crystal & system & theory & remark & result \\
\hline
O diffusion along the Σ9 (114)[1$\bar{1}$0] STGB in fcc Rh & - & RPBE & the same calculation in r2SCAN missed its lab check & interstitial O migration energy along [1$\bar{1}$0] 0.89 eV; interstitial O migration energy along [22$\bar{1}$] 1.68 eV \\
O diffusion along the coincidence interface of Cu(111) with bcc Ta(110) & matched at 14:10 surface cells, rotated by 10.2°, Ta strained by 3.1% and -2.7% & PBEsol & the same calculation in r2SCAN missed its lab check; an idealized interface & interstitial O migration energy along [$\bar{1}$01] 1.75 eV; interstitial O migration energy along [1$\bar{2}$1] 1.75 eV \\
O diffusion along the coincidence interface of Mo(110) with Ta-terminated WC-type TaN(0001) & commensurate 15:14 interface supercell, rotated 0.4°, TaN strained 1.4%/-0.7% & PBEsol & the same calculation in r2SCAN missed its lab check; an idealized interface & interstitial O migration energy along [$\bar{1}$11] 1.99 eV; interstitial O migration energy along [1$\bar{1}$2] 1.74 eV \\
O diffusion along the coherent interface of Rh(111) with Ru(0001) & surface cell ratio 1:1, misorientation 0°, Ru strain ε1 = -0.6%, ε2 = -0.6% & PBEsol & the same calculation in r2SCAN missed its lab check; an idealized interface & interstitial O migration energy along [$\bar{1}$01] 1.50 eV; interstitial O migration energy along [1$\bar{2}$1] 1.50 eV \\
O diffusion along the (10-12)[1-210] symmetric tilt grain boundary in hcp Ru & - & r2SCAN & this method missed its lab check & interstitial O migration energy along [1$\bar{2}$10] 0.85 eV; interstitial O migration energy along [10$\bar{1}$$\bar{1}$] 2.39 eV \\